## CuTe/ZnO (10-10) Schottky junction
r2SCAN meta-GGA results
interface energy: 1.21 J/m²

## PtGe2/3C-SiC (001) Schottky junction
r2SCAN meta-GGA results
interface energy: 0.82 J/m²

## Mo3Ga on 3C-SiC(001)
r2SCAN meta-GGA results
interface energy: 2.47 J/m²

## Er3Si5/InGaAs2 (110) Schottky junction
r2SCAN meta-GGA results
interface energy: 0.15 J/m²

## NiAs/InAs (110) Schottky junction
r2SCAN meta-GGA results
interface energy: 0.80 J/m²

## Ni3Ge on 3C-SiC(110)
r2SCAN meta-GGA results
interface energy: 2.15 J/m²

## NiGe/Si (001) Schottky junction
r2SCAN meta-GGA results
interface energy: 0.81 J/m²

## PtSi/diamond (001) Schottky junction
r2SCAN meta-GGA results
interface energy: 3.88 J/m²

## LaRh3/AlGaN2 (10-10) Schottky junction
r2SCAN meta-GGA results
interface energy: 0.95 J/m²

## ScNi on O-terminated diamond(110)
r2SCAN meta-GGA results
interface energy: -2.65 J/m²

## Y3Si5/Si (110) Schottky junction, with F segregation
r2SCAN meta-GGA results
interface energy: -0.53 J/m²

## Sn/SiGe (110) Schottky junction
r2SCAN meta-GGA results
interface energy: 0.56 J/m²

## MgEr/H-terminated diamond (001) Schottky junction
r2SCAN meta-GGA results
interface energy: 1.03 J/m²

## Lu3Si5/Si (001) Schottky junction, with Ir segregation
r2SCAN meta-GGA results
interface energy: 0.41 J/m²

## Al/AlN (0001) Schottky junction
r2SCAN meta-GGA results
interface energy: 1.55 J/m²

## YGe on ZnO(000-1)
r2SCAN meta-GGA results
interface energy: -5.37 J/m²